First-principles data

| Crystal | Symmetry | Theory | Remark | ΔE_mix vs. P42/nmc HfO2 and P42/nmc TiO2 [meV atom⁻¹] |
|---|---|---|---|---|
| HfTi3O8 | I-42m | AM05 | doubtful: it includes the strain energy of another functional's geometry | -9.548 |
| Hf3TiO8 | I-42m | PBE+U | doubtful: it includes the strain energy of another functional's geometry | -25.03 |
| hafnium titanate (HfTiO4) | I4_1/a | PBE0 | doubtful: it includes the strain energy of another functional's geometry | -68.25 |